Calculated properties

DFT-PBEsol gives Cd₂SnCaO₄ (space group Aem2, #39) a ΔHf of -1.6 eV atom⁻¹.
DFT-r2SCAN gives AgCd2SbSe4 (space group Cm) a ΔHf of -0.4 eV atom⁻¹.
DFT-PBEsol gives Al₃InBP₅ (space group Cm, #8) a ΔHf of -0.3 eV atom⁻¹.
DFT-r2SCAN gives VTaSi (space group P4/nmm, #129) a ΔHf of -0.6 eV atom⁻¹.
PET-MAD-S 1.6 (machine-learned potential) gives Sc₃ZrN₄ (space group Pm-3m, #221) a ΔHf of -2.2 eV atom⁻¹.
SevenNet-l3i5 (machine-learned potential) predicts that PtZr₆Se₂ (space group P-62m, #189) has a ΔHf of -0.9 eV atom⁻¹.
rev-vdW-DF2 gives HfSn2SSe5 (space group P3m1) a ΔHf of -0.7 eV atom⁻¹.
r²SCAN+rVV10 predicts that MnRhSe₄ (space group C2/m, #12) (remark: doubtful: it includes the strain energy of another functional's geometry) has a ΔHf of -0.6 eV atom⁻¹.
MACE-MPA-0 (machine-learned potential) predicts that CsNa2Sb (space group Fm-3m) has a ΔHf of -0.4 eV atom⁻¹.
PET-MAD-S 1.6+D3(BJ) (machine-learned potential) predicts that BiAg₂ScS₄ (space group P2/m, #10) has a ΔHf of -0.9 eV atom⁻¹.
DFT-PBEsol gives Li3Ga (space group Fm-3m) a ΔHf of -0.2 eV atom⁻¹.
SevenNet-0 (machine-learned potential) predicts that In₂Zn₂Au₂Sc₃ (space group Cm, #8) has a ΔHf of -0.6 eV atom⁻¹.
PET-OMAD-S (machine-learned potential) predicts that Al₇PAs₂Sb₄ (space group R3m, #160) has a ΔHf of -0.2 eV atom⁻¹.
DFT-PBEsol predicts that InPu₂Ge (space group P4/mmm, #123) (remark: not the ground state; doubtful) has a ΔHf of -0.5 eV atom⁻¹.
r²SCAN+D3(BJ) predicts that MgGaInO₄ (space group R3m, #160) has a ΔHf of -2.3 eV atom⁻¹.
SOGGA11 predicts that BiWTi₂Zr₄ (space group Amm2, #38) (remark: doubtful: it includes the strain energy of another functional's geometry) has a ΔHf of -0.1 eV atom⁻¹.